Calculated properties

optB86b-vdW gives TaSn2S4Se2 (P3m1) (on the lattice of VSn2S4Se2) a DOS within ~0.2 eV of E$_{F}$ of 0.254 states/eV per atom.
PBE+D3(BJ) gives trigonal Al$_{3}$InN$_{3}$As (P3m1) a DOS within ~0.2 eV of E$_{F}$ of 0.112 states/eV per atom.
DFT-PBE predicts that antiperovskite MgCNi$_{3}$ ((001) biaxial strain, ε = -0.8%) has a DOS within ~0.2 eV of E$_{F}$ of 0.861 states/eV per atom.
rSCAN gives fluorite-type GeO$_{2}$ (remark: doubtful) a DOS within ~0.2 eV of E$_{F}$ of 0.024 states/eV per atom.